Calculations on the reaction O-H* + HfCl4 → O-HfCl3* + HCl at a full inhibitor layer of (dimethylamino)trimethylsilane (bound by SiMe3(NMe2) + H* → SiC3H9* + C2H7N; 3.4 per nm²) on a-InGaZnO4 with an OH site density of 6.9 sites/nm² (1.16 nm² cell) with r²SCAN+rVV10 (remark: not checked against measurements; a product has no bond to the surface, and might desorb; a surface atom is drawn up, over an unknown barrier; one patch of a glass that a learned potential made; the slab has a lower form) yield a ΔE_rxn (separated reactants → separated products) of 1.17 eV.
Calculations on a C atom (bonded to O and W, and to Ni of the surface; one of 2 alike) of intact adsorbed W(CO)6 on clean NiAl(110) surface (coverage 1.08 per nm²) with RPBE ΔSCF on r²SCAN+rVV10 geometries (remark: its lab check passed, but had no case like this; at best metastable, as a reacted form is lower) yield a C 1s binding energy (referenced to the Fermi level, calibrated to one measured line) of 285.35 eV.
Calculations on the reaction SiF3O(g) + e⁻ → SiF3⁻(g) + O(g) with B2GP-PLYP-D3(BJ)//ωB97X-D3(BJ) (remark: not checked against measurements) yield a thermochemical onset at 0 K of 2.54 eV.
Calculations on SnO2 (P42/mnm) with Pb on 6.25% of the Sn sites (1.7×10²¹ cm⁻³) (periodic array of neutral dopants, at the undoped r2SCAN lattice, site symmetry mmm) with r2SCAN (remark: not checked against measurements) yield a mean bond distance between the lead atom and its first neighbours of 2.137 angstrom, a d_min(Pb–NN) of 2.124 angstrom, a maximum nearest-neighbor (NN) distance d_max of Pb of 2.143 angstrom, a Pb displacement from the substitutional site of 0.00 angstrom and a ⟨dNN⟩ of the replaced atom in the pure host of 2.064 angstrom.
Calculations on Rh_6 cluster on α-cristobalite SiO2(101) functionalized with Cl at 4.9 per nm² (lowest heaped or upright form) with r²SCAN+rVV10 (remark: may include a change of the surface itself; an atom lies within the surface) yield a shortest Rh-Rh bond length in the cluster of 2.41 angstrom, a shortest distance to a surface O atom of 2.20 angstrom, a total Bader charge of the cluster of 0.34 e, a Σm_Hirshfeld over the cluster atoms (spin only) of 0.1 μ_B and a metal–support adhesion energy of the whole cluster, with the free cluster held in its adsorbed shape (positive if bound) of 2.57 eV.
With r²SCAN ΔSCF, we obtain for an O atom (neighbours In at 2.08 Å (which has 5 O), In at 2.19 Å (5 O), In at 2.21 Å (5 O), In at 2.27 Å (5 O)) in a-In–Ga–Zn–O with cation ratio In:Ga:Zn = 10:1:1 (defect-free, quenched sample 1) (remark: not checked against measurements; a learned potential made the glass) a ΔEB(O 1s) with respect to the pristine-film O average of 0.17 eV.
With transition-state theory on ωB97M-V//r²SCAN+rVV10, we obtain for the reaction OH* + BuPO3H2 → O2P(OH)Bu* + H2O (BuPO3H2 = butylphosphonic acid) on amorphous WO3, OH coverage 4.1 nm⁻² (native WOx model) (1.46 nm² cell, gas at 10 Pa) (remark: r2SCAN+rVV10 missed its lab check on sticking probabilities; an upper limit; from a constrained structure, not a true saddle; one patch of a glass that a learned potential made; with estimated vibrations) an Arrhenius activation energy for reaction from the adsorbed state (250 °C) of 1.05 eV, a log10 of the rate constant from the adsorbed state in s⁻¹ at 250 °C of 1.9 and a decadic logarithm of the reaction probability per incident molecule at 250 °C of -3.0.
Calculations on the reaction B2H6(g) → BH3* + BH3(g) (dissociative adsorption; one BH3 stays on the C atom) at the two atoms of one dimer (bare Si and bare C) on otherwise H-covered Si(001)-2×1 (2.36 nm² cell) with r²SCAN+rVV10 (remark: other bonds change too) yield a B–C distance for the bond formed in the reaction, in the product of 1.62 angstrom.
With r2SCAN, we obtain for face-centered cubic Rh(110) with one adsorbed N atom in each surface cell (123 Å² surface cell) (remark: not checked against measurements) a share of surface-reflected electrons that conserve k∥ of 0.77 and an electron band-switching probability on reflection of 0.31.
Calculations on the gas-phase reaction Zr(NEt2)4 + NH3 → Zr(NH2)(NEt2)3 + HNEt2 with r²SCAN-D4//PBE0-D3(BJ) (remark: not checked against measurements) yield a reaction enthalpy at 298 K of -4.9 kJ mol⁻¹.
With r²SCAN+rVV10, we obtain for wurtzite GaN co-doped with Mg (16.7% of cation sites) and Si (16.7% of cation sites) (stress-free, one quasi-random Ga32Mg8Si8N48 cell) an average Born effective charge of N perpendicular to the c axis of -2.59 e and a mean Z*33 of N (3 ∥ c) of -2.71 e.
Calculations on V_O in a-In-Ga-O (In:Ga = 3:1) (180-atom sample no. 7) with DD-PBE0 (remark: a learned potential made the glass; not checked against measurements) yield a minimax barrier for long-range diffusion starting at the lowest-energy site, charge state +2 of 1.52 eV.
Calculations on an unsupported (100) film with a thickness of 0.98 nm, made of PtAl (space group P213) (8 atomic layers, both faces Al/Pt-terminated and cut 0.92 Å above the next Al/Pt layer) with r2SCAN yield a density of states at the Fermi level of 0.297 states/(eV atom).
With r²SCAN+rVV10, we obtain for held-flat layered hexagonal Ga0.75Sc0.25N with O on the anion sublattice (12.5% of sites) and compensating vacancies on the cation sublattice (4.17% of sites) (stress-free, one quasi-random Ga34Sc12N42O6 cell) a volume per cation of 22.98 Å³ and a c/a lattice parameter ratio of 1.318.
Calculations on a C atom (in C9H24HfN3; bonded to 3 H and N; C-N 1.48 Å; one of 2 alike) of the adsorbed product of the step Hf(NEtMe)4 → Hf(NEtMe)3* + NEtMe* on clean monoclinic HfO2(-111) slab (coverage 0.76 per nm²) with r²SCAN+rVV10 (remark: the product may have lower forms) yield a d_min(C–H) of 1.09 angstrom, a distance from C to its farthest bonded H neighbor of 1.10 angstrom and a z coordinate relative to the highest non-hydrogen atom of the slab without adsorbate of 1.9 angstrom.
With RPBE ΔSCF on r²SCAN+rVV10 geometries, we obtain for an N atom (bonded to O and Co, and to Si and Co of the surface) of intact adsorbed Co(CO)3(NO) on clean CoSi2(111) with the surface stacking sequence Si/Co/Si (coverage 0.91 per nm²) (remark: its lab check passed, but had no case like this; at best metastable, as a reacted form is lower) a N 1s binding energy (referenced to the Fermi level, calibrated to one measured line) of 398.63 eV.
With BEEF-vdW on rescaled rev-vdW-DF2 geometries, we obtain for C adsorbed on Si-terminated Mo3Si(110) (1.5 C atoms/nm², most stable site) (remark: the same calculation in rev-vdW-DF2 missed its lab check on pure metals) a ΔE_ads(C) vs. CH4(g) − 2 H2(g) (< 0 exothermic) of 2.48 eV.
With r²SCAN on r²SCAN+rVV10 geometries, we obtain for the reaction Al-N + H2 → Al-H + H-N of one molecule with one Al-N bond in a-AlN (at one 2.06 Å bond picked as typical, with the attacked Al bonded to 4 N, and the leaving N to 5 Al at angles of 90°, 96°, 110° and 154° to the bond) (remark: the same calculation in r2SCAN+rVV10 missed its lab check on reaction energies; a learned potential made the glass; other bonds change too; the search is unsure in glasses with a metal; the molecule falls apart with no barrier; includes a lasting rearrangement of the glass) an energy change on reaction, starting from the free gas and the gas-free glass (negative when favoured) of 1.51 eV.
With optB88-vdW//r²SCAN+rVV10, we obtain for the reaction O-H* + MoCl5 → O-MoCl4* + HCl at a full inhibitor layer of aniline (bound by aniline + OH* → C6H6N* + H2O; 2.7 per nm²) on a-TiO2 with an OH site density of 4.1 sites/nm² (1.46 nm² cell) (remark: not checked against measurements; from a constrained structure, not a true saddle; its electronic state is in doubt; one patch of a glass that a learned potential made; the products lie above the transition state) a transition-state level, with the zero of energy at the separated reactants of -0.56 eV and a shift of the transition-state energy by the inhibitor, inhibited less uninhibited surface, each at its best site of 0.33 eV.
Calculations on AlMe3 adsorbed on chlorinated α-Al2O3(0001), with 5.1 terminal Cl and 5.1 bridging OH per nm² (coverage 0.73 per nm², intact) with r²SCAN+rVV10 (remark: not checked against measurements; at best metastable, as a reacted form is lower in r2SCAN+rVV10) yield an adsorption energy referenced to ½ (AlMe3)2 of 0.02 eV.
With transition-state theory on CCSD(T)//PBE0-D3(BJ), we obtain for the gas-phase reaction La(OEt)3 + H2O → La(OH)(OEt)2 + EtOH (remark: not checked against measurements; the saddle lies below the separated products; the reactants first form a complex; the barrier from the reactants' complex may be much higher) a log10 of the rate per molecule in s⁻¹ at a co-reactant partial pressure of 100 Pa and 400 °C of 6.9.
With LC-ωPBE-D3(BJ)/SMD//B3LYP-D4, we obtain for the aqueous cleavage of the Si-O bond of Si(OSiH3)2(CH3)-OSiH3 (a cluster model of a low-k organosilicate) by water (helped by H3PO4) (3 further explicit waters, etchant at 1 mol/L, associative path) (remark: this method missed its lab check) a Gibbs free energy of association of the separated reactants into the reactant complex at 25 °C of 24.7 kJ mol⁻¹, a free energy of the adduct intermediate relative to the isolated reactants at 25 °C of 101.0 kJ mol⁻¹, a free energy at 25 °C of the transition state TS2 for Si–O cleavage with 2-fold H transfer relative to the reactants at infinite separation of 101.6 kJ mol⁻¹ and a relative free energy of the product complex (PC) at 25 °C, with the sum of the isolated reactants set to zero of 33.9 kJ mol⁻¹.
Calculations on the reaction GaCl3(g) → GaCl2* + Cl* (dissociative adsorption; GaCl2 goes to the N rest atom and Cl to the Ga adatom) at an adatom and the nearest rest atom (bare Ga and bare N) on clean GaN(000-1)-2×2 with Ga adatoms (1.05 nm² cell) with transition-state theory on RPBE//r²SCAN+rVV10 (remark: r2SCAN+rVV10 missed its lab check on barriers) yield a log10(k/s⁻¹) from the adsorbed state at 700 °C of 12.0, a log10(k/s⁻¹) from the adsorbed state at 900 °C of 12.2 and a log10(k/s⁻¹) from the adsorbed state at 1100 °C of 12.3.
With B2GP-PLYP-D3(BJ)//ωB97X-D3(BJ), we obtain for gaseous TiEtCl2⁻ (triplet, rearranged, anion of: dichloro(ethyl)titanium) (remark: the singlet is spin-contaminated, so the true gap is probably about twice this) a triplet-to-singlet electronic energy change of 0.28 eV.